DFT results

compound, functional, energy per unit interface area [J m⁻²]
In on a BP (110) substrate, r2SCAN, 1.37